{"compound": "InN(000-1) with H background coverage around the reaction site", "system": "reaction C2H5* + H* → C2H6(g) (recombinative desorption) at two neighbouring top atoms (N-C2H5 and N-H), three-quarters of the surface atoms H-terminated, A = 1.30 nm² per cell", "method": "r2SCAN+rVV10", "remark": "its electronic state is in doubt", "Bader charge of the reacting H atom at the transition state [e]": 0.23, "Bader charge of the reacting C atom at the transition state [e]": -0.08}
{"compound": "α-cristobalite SiO2(101) surface with a single-silanol density of 4.9 nm⁻²", "system": "reaction O-H* + CoCp(CO)2 → O-Co(CO)2* + CpH (first ligand exchange), A = 1.63 nm² per surface cell", "method": "r2SCAN+rVV10", "Bader charge of the reacting H atom at the transition state [e]": 0.15, "Bader charge of the reacting Co atom at the transition state [e]": 0.76}
{"compound": "clean rutile TiO2(110) surface", "system": "etch step *OH + *OH → *O + H2O(g) (H2O forming from OH and a neighbouring OH; once the site has reacted with 2 HCl), surface area of 1.15 nm² per cell", "method": "r2SCAN+rVV10", "remark": "sensitive to the slab's thickness", "Bader charge of the reacting H atom at the transition state [e]": 0.63}
{"compound": "(0001) surface of β-Si3N4 covered with NH2 (6.0 nm⁻²) and NH (6.0 nm⁻²)", "system": "reaction N-H* + InEt3 → N-InEt2* + C2H6 (first ligand exchange), in-plane supercell area of 1.50 nm²", "method": "r2SCAN+rVV10", "remark": "charges from the smooth valence density", "Bader charge on the reacting H atom in the transition state [e]": 0.36, "Bader charge on the reacting In atom in the transition state [e]": 1.29, "Bader charge on the reacting C atom in the transition state [e]": -0.35}
{"compound": "rutile SnO2(110), hydroxylated with 4.7 terminal OH/nm² and 4.7 bridging OH/nm²", "system": "reaction O-H* + GaCl3 → O-GaCl2* + HCl (first ligand exchange), A = 1.29 nm² per surface cell", "method": "r2SCAN+rVV10", "remark": "sensitive to the slab's thickness", "Bader charge of the reacting H atom at the transition state [e]": 0.51, "Bader charge of the reacting Ga atom at the transition state [e]": 1.80, "Bader charge of the reacting Cl atom at the transition state [e]": -0.58}
{"compound": "bare bixbyite Y2O3(111)", "system": "etch step *OH + *OH → *O + H2O(g) (H2O forming from OH and a neighbouring OH; once the site has reacted with 2 HCl), 1.94 nm² cell", "method": "r2SCAN+rVV10", "remark": "the saddle may be that of another motion; charges from the smooth valence density", "Bader charge of the reacting H atom at the transition state [e]": 0.67}
{"compound": "amorphous Al2O3 (bare surface)", "system": "etch step *OH + *OH → *O + H2O(g) (H2O forming from OH and a neighbouring OH; once the site has reacted with 2 HF), at a site with one O that starts bonded to H at 0.97, Al at 1.86 and Al at 1.87 Å, whose 0.97 Å bond breaks, 1.11 nm² cell", "method": "r2SCAN+rVV10", "remark": "one patch of a glass that a learned potential made; charges from the smooth valence density", "Bader charge of the reacting H atom at the transition state [e]": 0.69}